First-principles data

compound & space group & functional & result \\
\hline
BaSrAu$_{2}$ & P4/mmm & r2SCAN & bulk modulus B 40 GPa \\
Cm$_{2}$Br$_{3}$ & C2/m & r2SCAN+rVV10 shifted to the HSE06 gap & static index of refraction (electronic only) 2.80; electronic dielectric constant 7.86; refractive index at a wavelength of 589 nm 2.63; Δn (long-wavelength limit) 0.388; refractive-index anisotropy at 589 nm 0.289; photon energy hν at the 1 per micron onset of direct absorption 1.20 eV \\
Pb2O3 & Cmcm & r2SCAN+rVV10 & bulk modulus divided by modulus of rigidity 2.27; compressional wave velocity 3.62 km s⁻¹; transverse acoustic velocity 1.91 km s⁻¹; average speed of sound 2.13 km s⁻¹; Debye temperature 257 K; glass limit of κ$_{lat}$ 0.68 W m-1 K-1 \\
Y$_{2}$MgAl$_{2}$ & Cmmm & r2SCAN & modulus of elasticity in shear 42.6 GPa; tensile modulus 103 GPa; Poisson's ratio 0.20; density 3.54 g/cm3; incompressibility K 56.8 GPa; universal anisotropic index 0.98 \\
KNaAg2Se2 & P-3m1 & r2SCAN & r2SCAN gap without SOC 0.54 eV \\
NdFeSi & P4/nmm & r2SCAN & absorption cross section per unit volume of a small sphere in water from 400 to 700 nm 18 μm²/μm³; absorption cross section per unit volume of a small sphere in water from 700 to 1350 nm 6.9 μm²/μm³ \\
K$_{2}$Au(IO$_{3}$)$_{5}$ & Cmc2$_{1}$ & r2SCAN & a-axis hole mass m$_{h}$,a 2.9 mₑ; b-axis hole effective mass 7.7 mₑ; hole effective mass along the c axis 12 mₑ \\
LaMgIrO6 & P312 & r2SCAN & average Bader volume per La atom 19.2 Å^3; average Bader volume per Mg atom 4.5 Å^3; average Bader volume per Ir atom 10.0 Å^3; average Bader volume per O atom 14.5 Å^3 \\
Li4GaTaO6 & C2 & r2SCAN & electron effective mass m$_{n}$* (density of states) 1.8 mₑ; N$_{c}$ at room temperature 6e+19 cm^-3; energy distance from the lowest conduction band to the next 0.82 eV; effective mass of a hole (m*$_{h}$) 2.9 mₑ; m$_{dh}$* 10 mₑ; effective valence band density of states (300 K) 8.4e+20 cm^-3 \\
TlCaCrF$_{6}$ & Imma & r2SCAN+U & calculated band gap 2.97 eV \\
MnTa$_{3}$Te$_{8}$ & R3m & r2SCAN+rVV10 & formation energy from the elements -0.38 eV atom⁻¹ \\
Fe3Ni4Zn & Pmmm & r2SCAN & magnetic moment 1.39 μ_B/atom \\
ScPtGaSi & Amm2 & r2SCAN & formation energy from the elements -0.91 eV atom⁻¹ \\
Lu$_{2}$Rh$_{2}$O$_{7}$ & Fd-3m & r2SCAN & partial DOS of Lu 5d states at E$_{F}$ per eV and Lu atom 0.034; partial DOS of Lu 4f states at E$_{F}$ per eV and Lu atom 0.004; partial DOS of Rh 4d states at E$_{F}$ per eV and Rh atom 0.84; partial DOS of O 2p states at E$_{F}$ per eV and O atom 0.14 \\
La3Zn8 & Immm & r2SCAN & mean net atomic charge of La from Bader analysis 1.44 e; mean net atomic charge of Zn from Bader analysis -0.54 e \\
Pr3Rh4Pb13 & Pm-3n & r2SCAN & partial DOS of Pr 5d states at E$_{F}$ per eV and Pr atom 0.40; partial DOS of Rh 4d states at E$_{F}$ per eV and Rh atom 0.40; partial DOS of Pb 6s states at E$_{F}$ per eV and Pb atom 0.062; partial DOS of Pb 6p states at E$_{F}$ per eV and Pb atom 0.25 \\